MACE-MPA-0 (machine-learned potential) run on monoclinic GeN₄SiZn₂ [No. 4], -3% uniaxial strain along [100] finished: average volume per atom = 11 Å³ per atom
PBE run on Pt₃Te₂, 2D sheet, +1% biaxial strain in its plane (remark: without LO-TO splitting) finished: top zone-centre optical mode = 200 cm^-1
optB88-vdW run on hexagonal Fe₇Ru [No. 187], at 8 GPa (remark: doubtful) finished: density of electronic states g(E) within roughly 0.2 eV on either side of the Fermi level = 1.142 states/eV per atom
SCAN run on Li2Au [R3m] finished: density of electronic states g(E) within roughly 0.2 eV on either side of the Fermi level = 0.335 states/eV per atom, mean carrier speed at the Fermi energy = 8.808 10⁵ m/s
MACE-MPA-0 (machine-learned potential) run on rhombohedral AlBi₂Ga [No. 160] finished: ΔHf = 0.0 eV atom⁻¹
MACE-MPA-0 (machine-learned potential) run on Ba4HfSnTi2O12 [Amm2] finished: ΔHf = -3.1 eV atom⁻¹
PBE run on orthorhombic Bi₂O₆RuTi [No. 25] finished: calculated density = 8.321 g/cm³, average nearest-neighbor distance ⟨dNN⟩ = 2.018 Å, lattice parameter a = 3.989 Å, length of lattice vector b = 7.913 Å, unit cell dimension c = 4.190 Å, average of the 5 shortest interatomic distances from the Ti site = 1.954 Å
GFN1-xTB (tight binding) run on orthorhombic PbSi₇ [No. 38] finished: average volume per atom = 24 Å³ per atom